Formula, Symmetry, Method, Elastic constant C33 [GPa], Elastic constant C44 [GPa], Poisson's ratio (Hill average), Longitudinal speed of sound in a polycrystal [km/s], Transverse speed of sound in a polycrystal [km/s], Elastic Debye temperature [K]
Ti2Se, P63/mmc, PBEsol, 265.1, 93.67, 0.255, 6.183, 3.548, 456.8
Cs2CuAuCl6, I4/mmm, PBEsol, 33.28, 8.51, 0.278, 2.633, 1.460, 161.6
CuY₃O, No. 127, LDA, 175.5, 45.59, 0.279, 5.195, 2.878, 357.4
NbSi₅C₆, No. 115, PBEsol, 362.3, 119.6, 0.270, 9.775, 5.488, 818.6